Computed values

Task: estimate the rev-vdW-DF2 result for Si2Cl6 on the Si-terminated IrSi(011) surface (axes b < a < c).
Answer: Cl–Si bond length in the adsorbate 2.05 angstrom and intra-adsorbate Si–Si bond length 2.35 angstrom

Q: What does rev-vdW-DF2 give for SiBr3Cl adsorbed on Si-terminated tetragonal WSi2(112)?
A: The Cl–Si bond length in the adsorbate is 2.04 angstrom and the longest Si-Br bond length in the adsorbate is 2.22 angstrom.

Task: estimate the rev-vdW-DF2 result for SiClI3 adsorbed on Si-terminated C49-TiSi2(021) (axes a < c < b) (remark: some starts fell apart, so it may be short-lived).
Answer: Cl–Si bond length in the adsorbate 2.06 angstrom and Si–I bond length in the adsorbate 2.46 angstrom

Task: estimate the rev-vdW-DF2 result for SiCl4 on Si-terminated Mo5Si3(110).
Answer: Cl–Si bond length in the adsorbate 2.04 angstrom

Q: What does rev-vdW-DF2 give for SiCl3I on the Ni/Si-terminated (111) surface of NiSi?
A: The Cl–Si bond length in the adsorbate is 2.04 angstrom and the Si–I bond length in the adsorbate is 2.47 angstrom.

Q: What does rev-vdW-DF2 give for SiBr3Cl on Si-terminated NbSi2(10-12)?
A: The Cl–Si bond length in the adsorbate is 2.04 angstrom and the longest Si-Br bond length in the adsorbate is 2.22 angstrom.